First-principles data

## Pd5AuIn2 [I4/mmm, tetragonal]
r2SCAN results
theoretical bandgap energy: 0.0 eV

## Nb8Co [I4/mmm, tetragonal]
PBEsol results
density of states within about 0.2 eV of the Fermi energy: 0.892 states/eV per atom
G_VRH: 53.78 GPa
Hill-averaged Young's modulus: 147.6 GPa
elastic tensor component C11: 288.1 GPa
elastic tensor component C12: 153.2 GPa
elastic tensor component C13: 138.8 GPa

## BaCoF6 [R-3m, rhombohedral]
r2SCAN+rVV10 results
volume per atom: 14 Å³/atom

## monoclinic Ga2Se3, molybdenum atom occupying a gallium lattice site (MoGa) (site 1 of 2), 1 of 12 replaced
LDA results
total spin magnetic moment of the cell: 1 Bohr magnetons
maximum local spin moment: 0.710 Bohr magnetons

## SrMnSn [P4/nmm, tetragonal], neutral native tin interstitial (Sn(i)), 24-site supercell
r2SCAN results
theoretical HOMO-LUMO energy gap ΔEHL: 0.000 eV

## Sn3As2S6 [P-3, trigonal]
PBEsol results
incompressibility: 38 GPa

## MnFePt2Ni4 [Pmm2, orthorhombic], neutral nickel vacancy (VNi) (site 4 of 4), 32-atom cell, μi = μi(pure element)
r2SCAN+rVV10 results
remark: doubtful: it includes the strain energy of another functional's geometry
E_form: 2.1 eV

## ScSb5Se3Te6 [Cm, monoclinic]
r2SCAN+D3(BJ) results
mh* (harmonic average over directions): 0.295 mₑ

## Mg3Ga [P-6m2]
HISS results
remark: doubtful
mean Fermi speed: 10.11 10⁵ m/s

## (010)-oriented BaV2O6 surface [C2/m, monoclinic], slab thickness = 5.6 Å
HSE06 results
theoretical bandgap energy: 4.7 eV

## Tl2PtCl6 [Fm-3m, cubic], tellurium atom occupying a chlorine lattice site (TeCl), 1 of 24 replaced
HISS results
remark: doubtful
theoretical maximum gap around the Fermi energy: 1.376 eV
theoretical HOMO-LUMO energy gap ΔEHL: 1.376 eV
total spin magnetic moment of the cell: 1 Bohr magnetons
maximum local spin moment: 0.470 Bohr magnetons

## Mg2IrAl3 [R-3m, rhombohedral], neutral iridium vacancy (VIr), 24-atom cell, μi = μi(pure element)
PET-MAD-S 1.6 (machine-learned potential) results
E_form: 3.0 eV

## Sc3GaAl4N8 [Cm, monoclinic], titanium atom occupying a scandium lattice site (TiSc) (site 1 of 3), 1 of 6 replaced
vdW-DF-cx results
total spin magnetic moment of the cell: 0.996 Bohr magnetons
maximum local spin moment: 0.640 Bohr magnetons

## (110)-oriented LaYS3 surface [P21/m, monoclinic], slab thickness = 10.6 Å
WC results
theoretical Eg (direct): 1.479 eV

## CsCuAs [C2/m, monoclinic], neutral arsenic vacancy (VAs), 36-site supercell
r2SCAN results
density of states within about 0.4 eV of the Fermi energy: 0.505 states/eV per atom

## In3GaSe3S, cadmium atom occupying a gallium lattice site (CdGa) (next to 1 In, 1 S and 2 Se) in a sheet, 1 of 4 replaced
PBEsol results
ionisation energy: 5.7 eV